The (010) face of orthorhombic As3 Cu1 Ge2 (No. 44) (slab thickness = 5.9 Å) was studied in r2SCAN-L, where its workfunction equals 4.89 eV.
The (101) surface of TaCo5Al4 (P4/mmm) (8.2 Å film) was studied in optB86b-vdW, where its workfunction equals 4.34 eV.
The (110) face of orthorhombic Ca1 Cu1 O2 (No. 65) (slab thickness = 13.5 Å) was studied in r2SCAN, where its workfunction equals 5.83 eV.
The (110) face of orthorhombic Bi1 Co1 Cu1 In1 (No. 26) (slab thickness = 12.9 Å) was studied in WC, where its workfunction equals 4.07 eV.
Within HSE06, the (001) surface of V2Pt (Fmmm) (11.7 Å film) is found to have a workfunction of 4.59 eV.
Within HSE06, the (100) face of tetragonal Nb1 Ta7 (No. 139) (slab thickness = 11.6 Å) is found to have a workfunction of 4.93 eV.
Within PBEsol, the (10-10) face of rhombohedral Ag1 Sb3 (No. 166) (slab thickness = 12.1 Å) is found to have a workfunction of 4.36 eV.
The (001) surface of Sc3Au2Ga4 (C2/m) (7.3 Å film) was studied in rev-vdW-DF2, where its workfunction equals 4.31 eV.
The (10-10) surface of Pt2Pd7 (P-62m) (13.1 Å film) was studied in vdW-DF-cx, where its workfunction equals 5.49 eV.
The (010) face of orthorhombic Mg2 Rh3 Si1 (No. 65) (slab thickness = 12.7 Å) was studied in r2SCAN+SOC, where its workfunction equals 4.43 eV.
The (11-20) surface of Zr3TiAs4 (P3m1) (3.7 Å film) was studied in LDA, where its workfunction equals 4.80 eV.
The (11-20) face of rhombohedral Cu1 Pt2 Sc4 Zn1 (No. 166) (slab thickness = 4.6 Å) was studied in HSE06, where its workfunction equals 3.55 eV.